Simulation summary

crystal	case	theory	volume per atom [Å^3/atom]
CuPt-type GaAs0.5Sb0.5	-3% uniaxial strain along [0001]	r²SCAN	25